crystal; symmetry; case; functional; remark; result
gaseous BH(NH2)2⁺; -; doublet, cation of: diaminoborane; ωB97X-D3(BJ); -; "centre-to-ligand B–H distance 1.181 angstrom; centre-to-ligand B–N distance 1.427 angstrom; H–B–N valence angle 123 degrees; nitrogen–boron–nitrogen angle 115 degrees"
C2H5* → CH3* + CH2* on TaN(10-11) (ε phase, N-term.); -; -; r2SCAN+rVV10//rev-vdW-DF2; not checked against measurements; reaction energy with each species adsorbed separately -0.45 eV
amorphous In-Ga-Zn-O (In:Ga:Zn = 2:1:2); -; "O atom (of a hydroxyl; neighbours Zn at 1.97 Å (which has 5 O), In at 2.25 Å (6 O); H at 0.983 Å; 0.98 Å from the defect) at interstitial H (charge +1; as a hydroxyl; nearest metals Ga at 2.3 Å, Zn at 2.5 Å, In at 2.5 Å, Ga at 2.6 Å and Zn at 2.9 Å)"; r²SCAN; "not checked against measurements; a learned potential made the glass; without the cell's charged background, about 0.2 eV higher per unit of positive charge; with the core hole its sign may differ"; "initial-state contribution to the O 1s binding energy shift from the average over O atoms in the defect-free film 0.71 eV; O 1s binding energy shift in the initial-state approximation, relative to the same atom without the defect 0.94 eV"
anatase TiO2(101), initially without adsorbates, modified by swapping 1.7 O per square nanometre for 2 Cl apiece; -; reaction O(surface) + 2 HCl(g) → 2 Cl(surface) + H2O(g), cell area 1.16 nm²; HSE06//r2SCAN+rVV10; not checked against measurements; "coverage-averaged reaction energy, 0 → this coverage -0.71 eV; mean energy change of the reaction on going from 0.9 nm⁻² to this coverage -0.70 eV"
amorphous In-Ga-Zn oxide (In:Ga:Zn = 1:1:4); -; O atom (neighbours Zn at 1.95 Å (which has 4 O), Zn at 2.09 Å (4 O), Zn at 2.12 Å (5 O), In at 2.13 Å (5 O)), defect-free, quenched sample 1, 1 eV broadening, energy scale calibrated to ZnO's measured peak; LAK with a full core hole on r2SCAN geometries; "such values missed their lab check; a learned potential made the glass"; "O K-edge XANES onset energy at σ = 0.25 Mb 531.50 eV; E_centroid (O K-edge XAS, 528–548 eV) 538.17 eV; position of the 1st of 2 absorption peaks at the O K edge 537.0 eV; position of the 2nd of 2 oxygen K-edge absorption peaks 545.0 eV"
the gas-phase dissociation ZnMe(OiPr) → ZnMe + OiPr; -; -; r2SCAN-D4//ωB97X-D3(BJ); not checked against measurements; BDE at 0 K 3.65 eV
V-doped 2H-MoSe2 (P63/mmc) with 2% of Mo sites substituted (3.2×10²⁰ cm⁻³); -; non-SOC calculation, bulk layered phase, ordered array of charge-neutral dopants, undoped lattice constants from r2SCAN+rVV10; TASK on r2SCAN+rVV10 geometries; the same calculation in HSE06 missed its lab check; "hole optical mass from rigid-band filling of the pure host to the same carrier concentration 0.909 m0; rigid-band unscreened plasma energy of the pristine host at equal hole density 0.700 eV"
F on O's site in amorphous In-Zn oxide (In:Zn = 1:2); -; at an O site originally bonded to Zn at 1.92 Å, Zn at 1.99 Å, Zn at 2.08 Å, In at 2.10 Å, Fermi level at the conduction band minimum, against ½F2 and ½O2; HISS; "a learned potential made the glass; not checked against measurements; one site in one model; a lower form of another sort isn't counted"; ΔEf (charge +1) -0.61 eV
Sr2GeN2; Cmce; r2SCAN-relaxed structure, a < b < c; r2SCAN + Boltzmann transport with a constant mean free path; "not checked against measurements; its Fermi surface is small, so slight doping could change this greatly"; "three-axis-averaged transverse orbital Δρ/ρ(0) at Bℓ = 100 T nm (ℓ the mean free path) 11 %; three-axis-averaged transverse orbital Δρ/ρ(0) at Bℓ = 1000 T nm (ℓ the mean free path) 220 %; orbital magnetoresistance with field parallel to current (average of three axes, B times mean free path = 100 T nm) 6.0 %; orbital magnetoresistance with field parallel to current (average of three axes, B times mean free path = 1000 T nm) 41 %"
wurtzite AlN with 16.7% La on the cation sublattice; -; film orientation (0001), biaxial strain -1%, one Al40La8N48 SQS, switching path: uniform, via layered hexagonal; DFT-LDA; not checked against measurements; "ferroelectric switching energy barrier 459.2 meV per formula unit; reaction energy of polarization switching, E_final − E_initial, without dopant rearrangement 10.8 meV per formula unit; ferroelectric polarization Ps along c, half of the total reversal 2P_s 127.9 μC/cm2"
bulk MgF2 crystal; P42/mnm; etch reaction MgF2(s) + CH3OH(g) → MgF(OCH3)(g) + HF(g); ωB97M-V//r2SCAN+rVV10; only r2SCAN+rVV10 has a lab check's verdict; overall reaction energy per removed atom 4.83 eV
Lu-rich antiphase boundary on (1 0 1) with displacement vector 1/2[1 -1 0] in L12 Al3Lu; -; -; r²SCAN; -; "excess volume per area (against the perfect crystal with as many atoms) 0.32 Å; minimum Al-Al distance 2.87 angstrom; minimum Al-Lu internuclear distance 2.89 angstrom; minimum Lu-Lu distance 3.17 angstrom"
α-cristobalite SiO2(101) slab bearing 4.9 single silanols (≡Si-OH) per square nanometer of surface; -; "band of the Zr-O stretch of O bonded to Hf and Zr (mixed with the skeletal bend at Hf bonded to five O; skeletal bend at Zr bonded to three Cl and two O; one mode per cell) at the reacting site after the step Hf-O-H* + ZrCl4 → Hf-O-ZrCl3* + HCl (earlier: HfCl4 binds at O-H and loses Cl as HCl, then H2O replaces the grafted group's Cl with OH, releasing HCl (three times)), simulation cell of 1.6 nm²"; GGA-PBEsol; the product may have lower forms; bond length averaged over the stretching bonds 1.944 angstrom
gas-phase dissociative electron attachment e⁻ + IrCp(NH3) → IrCp⁻ + NH3; -; -; ωB97M-V//ωB97X-D3(BJ); not checked against measurements; reaction threshold energy from thermochemistry at 0 K 0.50 eV
layered hexagonal (held flat) Al0.67Sc0.33N with O on 12.5% of anion sites and compensating vacancies on 4.17% of cation sites; -; fully relaxed, single Al30Sc16N42O6 SQS; r2SCAN+rVV10; -; "cell volume per cation 21.74 Å³; ratio of the c to the a lattice parameter 1.246"
formation of adsorbed 1,5-cyclooctadiene and O* from cyclo[CH(O)CH2CH2CHCHCH2CH2CH]* on Ru(0001); -; cod: 1,5-cyclooctadiene; r2SCAN+rVV10//rev-vdW-DF2; not checked against measurements; reaction energy with each species adsorbed separately -1.11 eV
free pair of neutral manganese and tin atoms; -; head-on impact, CM-frame energies, lowest electronic state obtained; scalar-relativistic CCSD(T); "not checked against measurements; less sure, as one determinant describes the pair poorly"; "r_min at 100 eV 1.118 angstrom; r_min at 300 eV 0.853 angstrom"
InGaZnO4; P2/m; complex formed by a magnesium-on-zinc substitution and interstitial hydrogen, Ga and Zn ordered in rows, charge +1, atom: Zn with 5 O at 1.93 to 2.26 Å, 2.2 Å from the defect; r2SCAN ΔSCF; such values missed their lab check, which had only other elements; "EB(Zn 2p) − EB(Zn 2p, perfect crystal) 0.70 eV; initial-state contribution to the Zn 2p core-level shift relative to the perfect crystal 0.69 eV; final-state term of the Zn 2p CLS (referenced to the defect-free bulk) 0.01 eV"
gas-phase DEA reaction CF3CN + e⁻ → CF2CN⁻ + F; -; parent molecule: trifluoroacetonitrile; r2SCAN-D4//ωB97X-D3(BJ); not checked against measurements; reaction threshold energy from thermochemistry at 0 K 3.06 eV
amorphous In-Ga-Zn oxide (In:Ga:Zn = 4:2:3); -; "O atom (neighbours Zn at 2.01 Å (which has 5 O), In at 2.11 Å (5 O), In at 2.12 Å (5 O), Ga at 2.15 Å (5 O); 2.77 Å from the defect) at an O vacancy (charge +2; the missing O was bonded to 2 In and 1 Ga; nearest metals In at 2.3 Å, In at 2.3 Å, Ga at 2.4 Å, Zn at 2.6 Å and Zn at 3.4 Å)"; HSE06 on r2SCAN geometries; "such values missed their lab check; a learned potential made the glass; the sign means little, as η is near 1"; "¹⁷O C_Q -2.86 MHz; asymmetry ηQ of the quadrupole coupling tensor 0.80"
(Al,Si):ZrO2, tetragonal P42/nmc, 12.5% Al plus 6.25% Si cation-site substitution with compensating vacancies on 3.12% of O sites; -; fully relaxed, single Zr26Al4Si2O62 SQS; DFT-LDA; the same calculation in r2SCAN+rVV10 missed its lab check; "mean static relative permittivity at constant strain 32.7; smallest principal component of the clamped static dielectric tensor 20.8; intermediate principal value of the clamped static dielectric tensor 31.7; highest principal static relative permittivity at constant strain 45.6"
O vacancy with one H inside, in amorphous InGaO (cation ratio In:Ga = 1:1); -; mean over sites, EF = E_CBM, vs. ½O2 and ½H2; HSE; "a learned potential made the glass; not checked against measurements; some of its traps are shallow in r2SCAN, and may ionise in a larger cell"; ΔEf (charge -1) 4.76 eV
Al(C2H5)Cl2 on Al/Sc-terminated Al3Sc(111); -; -; RPBE//rev-vdW-DF2; the same calculation in rev-vdW-DF2 missed its lab check; "adsorption energy ΔE_ads (exothermic negative) -0.73 eV; formation energy w.r.t. Al(s) + CH4(g) + HCl(g) + H2(g) -1.22 eV"
freestanding (112)-oriented tetragonal ZrO2 (P42/nmc) thin film with a thickness of 8 cation layers; -; indices for (a, b, c) = (3.6, 3.6, 5.2) Å, 1 H2O(ads) per 37 Å² on each side; r2SCAN+rVV10; not checked against measurements; total energy of the corresponding bulk phase relative to the bulk m-phase (P21/c) 60.9 meV per cation
formerly bare MgO(100) after exchanging 0.7 O per nm² for Br at 2 Br per O; -; reaction O(surface) + Br2(g) → 2 Br(surface) + 1/2 O2(g), cell area 1.41 nm²; r2SCAN+rVV10; not checked against measurements; coverage-averaged reaction energy, 0 → this coverage 0.47 eV
YSi; Cmcm; Y–vacancy pair on the Si sublattice; r²SCAN; "not checked against measurements; uses lower magnetic states in which it wasn't relaxed"; Eb (positive = bound) for Si vacancy and Y on Si's site 1.58 eV
gas-phase formation of PtClI(CO)2 and HCl from PtCl2(CO)2 and HI by protonolysis; -; -; PBE0-D3(BJ)//ωB97X-D3(BJ); the same calculation in ωB97M-V missed its lab check on transition metals' reaction enthalpies; reaction enthalpy ΔHr (298 K) -39.6 kJ/mol
gaseous 1-ethylcyclopentadiene (EtCpH); -; "C atom (bonded to 2 H and 2 C; C-C 1.50 Å), in the isolated-molecule limit"; r2SCAN on r2SCAN+rVV10 geometries; -; "ground-state q_Bader(C) -0.02 e; Bader charge of C with the core hole (hole charge included) -1.15 e"
amorphous Al2O3 with 7.2 OH per nm²; -; reaction OH* + aniline → NHPh* + H2O, 1.11 nm² cell; ωB97M-V//r2SCAN+rVV10; "not checked against measurements; one patch of a glass that a learned potential made; the slab has a lower form"; "adsorbed-product state energy with respect to the isolated reactants -0.33 eV; energy of the separated products relative to the separated reactants 0.24 eV; product desorption energy 0.57 eV"
a shorted capacitor of polar (Pca21) ZrO2 (001) between Ru(0001) electrodes; -; 8 cation planes thick, hcp Ru strained to fit the film, abrupt single-domain model, polarization counted from cubic fluorite; TASK on r2SCAN+rVV10 geometries; "not checked against measurements; the electrode is strained by up to 5.5%"; Ez in the film (+z along the out-of-plane polarization) 1.4 MV/cm
cubic Dy2O3; -; arsenic-on-oxygen substitution; DD-RSH-CAM; "an unsure finite-size correction; the host's gap may be too wide; this method missed its lab check; 4f levels left out"; "(+5/+3) transition level above the valence band 2.89 eV; (+5/+3) transition level below the conduction band 3.85 eV"
fluorinated (-111) facet of m-HfO2 carrying 18.3 F per nm²; -; one impact of a neutral 35 eV Ar atom, incident along the normal, aimed at a point 0.1 Å from the middle of the widest gap between the top atoms, on a line that passes 1.73 Å from F 1.0 Å above the top and 1.85 Å from F 0.3 Å above the top, slab at 0 K, depths below the host's highest atom, negative above it; r2SCAN molecular dynamics; one trajectory, not a mean; "kinetic energy (KE) of the substrate atoms at a simulation time of 32.2 fs 12.57 eV; kinetic energy (KE) of the substrate atoms at a simulation time of 40.4 fs 12.95 eV; kinetic energy (KE) of the substrate atoms at a simulation time of 49.1 fs 15.18 eV; kinetic energy (KE) of the substrate atoms at a simulation time of 58 fs 11.74 eV; kinetic energy (KE) of the substrate atoms at a simulation time of 67 fs 9.98 eV; kinetic energy (KE) of the substrate atoms at a simulation time of 75.9 fs 10.19 eV"